Simulation summary

## Mo(110) (clean surface), reaction Hf(MeCp)2Me2 → Hf(MeCp)2Me* + Me* (Hf(MeCp)2Me2 = dimethylbis(methylcyclopentadienyl)hafnium), 1.12 nm² cell
rev-vdW-DF2//r²SCAN+rVV10 results
remark: not checked against measurements
adsorbed-product state energy with respect to the isolated reactants: -2.39 eV

## clean TiN(100), reaction Ru(tmm)(CO)3 → Ru(tmm)(CO)2* + CO* (Ru(tmm)(CO)3 = tricarbonyl(trimethylenemethane)ruthenium) at a full inhibitor layer of phenylphosphonic acid (bound by PhPO3H2 → PC6H6O3* + ½ H2; 4.5 per nm²), less one molecule per cell,, 1.78 nm² cell
optB88-vdW//r²SCAN+rVV10 results
remark: not checked against measurements
adsorbed-product state energy with respect to the isolated reactants: -0.11 eV